Crystal	Space group	System	Functional	Remark	Average DOS within approximately ±0.2 eV of the Fermi level [states/eV per atom]
TaRu$_3$Al$_2$ (110) surface	#123	8.7 Å film	LDA	doubtful	0.748
Zr3C2O	C2/m	(010) surface, 9.8 Å film	AM05	-	0.411